Computed values

| Formula | Symmetry | Theory | Remark | Result |
|---|---|---|---|---|
| As2Li3Y | No. 164 | vdW-DF2 | - | hole mass (harmonic mean over directions) 0.281 m_e |
| MgSe3Zn2 | No. 156 | r²SCAN | - | hole mass (harmonic mean over directions) 0.353 m_e |
| Ba3O2Se | No. 164 | r²SCAN | - | hole mass (harmonic mean over directions) 0.841 m_e |
| Mg6S5Te | No. 157 | GGA-PBEsol | doubtful | hole mass (harmonic mean over directions) 0.777 m_e |
| GaAlNAs | Cc | TM | - | hole mass (harmonic mean over directions) 1.183 m_e |
| Be2Zn2TeSe3 | C2 | r²SCAN | - | hole mass (harmonic mean over directions) 0.327 m_e; highest zone-centre vibration of the computed cell 496.2 cm⁻¹; energy of mixing from BeZnTe2 and BeZnSe2 in the I-42d structure 20.06 meV/atom |
| CsAgO2 | C2/c | r²SCAN | doubtful | hole mass (harmonic mean over directions) 2.858 m_e |
| AuI2Li4N | No. 71 | rev-vdW-DF2 | doubtful | hole mass (harmonic mean over directions) 0.793 m_e |
| InOPSe2Te | No. 1 | r²SCAN | - | hole mass (harmonic mean over directions) 1.105 m_e |
| Hf2H4Se3S | Cm | r2SCAN+D3(BJ)-ATM | - | hole mass (harmonic mean over directions) 0.310 m_e |
| AsB2KO6 | No. 148 | GGA-PBEsol | doubtful | hole mass (harmonic mean over directions) 3.077 m_e |
| Ba4Cd2Sb3P | Cm | r²SCAN | - | hole mass (harmonic mean over directions) 0.397 m_e |